cubic ZnSe, Hᵢ-Cl_Se, energetically preferred configuration in each charge state / r2SCAN (remark: not checked against measurements) / lowest principal value of the elastic dipole (positive if it expands the crystal) (charge 0) -2.4 eV / middle principal value of the elastic dipole (positive if it expands the crystal) (charge 0) 3.4 eV / highest principal value of the elastic dipole (positive if it expands the crystal) (charge 0) 4.7 eV
Ga1 Sb1 (space group F-43m, #216), at a constant hydrostatic pressure of 4 GPa / PBEsol / lattice constant a 5.980 Å [lab value: Ga1 Sb1 (diamond-like, F-43m) at ambient pressure: a = 6.095 Å]
amorphous InGaZnO₄ cooled from the melt at 3 K/ps, hydroxyl's O at interstitial H (charge -1; with two electrons trapped on metals) / HSE06 ΔSCF on r2SCAN geometries (remark: a learned potential made the glass; without the cell's charged background, about 0.2 eV higher per unit of positive charge; some sites may ionize in a larger cell; some sites aren't minima in HSE06; most sites include a lasting rearrangement of the glass; most sites are probably less stable than at charge +1) / core-level O 1s binding-energy shift (relative to its element's mean in the defect-free film, mean over the 4 sites where it's bonded to 1 In and 1 Zn) 0.26 eV
(100) slab in vacuum with 7 cation layers cleaved from bulk rock-salt MgO (space group Fm-3m), p(3×3), clean surfaces, 1 Ba on Mg sites per 79 Å², dopants one cation layer below the surface / one-shot HSE06 on r2SCAN+rVV10 orbitals and geometries (remark: the same calculation in r2SCAN+rVV10 missed its lab check) / segregation energy from the film's middle (negative if favorable) -0.407 eV per Ba